Within r2SCAN, In2Ge (Fm-3m) (remark: doubtful) is found to have an electronic density of states near the Fermi level (within about 0.2 eV) of 0.229 states/eV per atom and a Fermi-surface average of v_F of 8.944 10⁵ m/s.
Within rVV10, S2 Se2 Sn1 Ti1 (C2/m) (biaxial ε_∥ = +0.8%, (100) plane) is found to have an electronic density of states near the Fermi level (within about 0.2 eV) of 0.283 states/eV per atom, an energy relative to the unstrained structure of 1.024 meV atom⁻¹ and an average in-plane stress (tensile positive) of 0.833 GPa.
Nb4W2CoCu (R-3m) was studied in HSE06, where its electronic density of states near the Fermi level (within about 0.2 eV) equals 0.502 states/eV per atom, its spin polarization ratio near the Fermi energy equals 18.79 % and its maximum atom-resolved spin moment equals 1.926 Bohr magnetons.
Ge4 Pd3 (C2/m) was studied in PBEsol, where its electronic density of states near the Fermi level (within about 0.2 eV) equals 0.331 states/eV per atom.